Simulation summary

According to DFT-r2SCAN, ScZnSi (P6₃/mmc, No. 194) has a L* of 77, an a* value of 1, a b* value of 3 and a C* value in CIELAB color space of 3. At the DFT-r2SCAN level, LaScP (I4/mmm) shows a shortest Sc–P bond length of 2.81 Å and a shortest La–P bond length of 3.14 Å.